First-principles data

Compound & Space group & Functional & Cell volume per atom [Å³/atom] \\
\hline
VPtGa & F-43m & SCAN & 16 \\